Q: What does r2SCAN give for layered perovskite Ca2Nb2O7 (P21, no. 4)?
A: The bulk over shear modulus is 1.83, the longitudinal sound speed is 6.92 km/s, the transverse sound speed is 3.89 km/s, the mean sound speed is 4.33 km/s, the Debye temperature is 552 K and the minimum lattice thermal conductivity is 1.5 W/(m K).

Task: estimate the r2SCAN+U result for Rb2FeNpO6 (Fm-3m).
Answer: electrons per atom (filled shells, Np 5f) 3.5, band centre from the valence band top (filled shells, Np 5f) -2.29 eV, electrons per atom (filled shells, O 2p) 4.8 and band centre from the valence band top (filled shells, O 2p) -2.12 eV

Task: estimate the r2SCAN result for CdZnO2 (P3m1).
Answer: gap slope with pressure -0.6 meV/GPa, calculated gap slope with log volume 0.07 eV, calculated least direct gap slope with log volume 0.07 eV and hydrostatic bulk modulus 118 GPa

Task: estimate the r2SCAN+rVV10 result for triclinic La10Tc2Br15 (P-1, no. 2).
Answer: field gradient Vzz (Tc) -36.6 ×10²¹ V/m², field gradient's asymmetry (Tc) 0.23, quadrupole coupling size (Tc) 114 MHz and highest NQR line (Tc) 19.0 MHz

Task: estimate the r2SCAN+rVV10 result for FrTlO (C2/m).
Answer: energy above hull 0.0 meV/atom, density 8.55 g/cm³ and formation energy with spin-orbit coupling -1.059 eV/atom

Q: What does r2SCAN+rVV10 give for tetragonal Ba4LaS5 (I4/m, no. 87)?
A: The width of hyperbolic range is 0.00 eV and the mean interband ε2 from 800 to 2500 nm is 0.63.

Q: What does r2SCAN give for rhombohedral Nb2Mn3Ge (R-3m, no. 166)?
A: The shear modulus is 106 GPa, the Young's modulus is 249 GPa, the Poisson ratio is 0.17, the density is 7.95 g/cm³, the hydrostatic bulk modulus is 127 GPa and the universal anisotropy index is 0.02.

Q: What does r2SCAN+rVV10 give for tetragonal CaSnSe2 (P4/mmm, no. 123)?
A: The calculated band gap with spin-orbit coupling is 0.12 eV.